Computed values

1. orthorhombic MoO3 (Cmcm), uniaxially strained by +1.2% along [001]: rev-vdW-DF2 distance from Mo to its farthest first-shell neighbor 1.679 Å, mean lateral strain ε_lat -0.593 %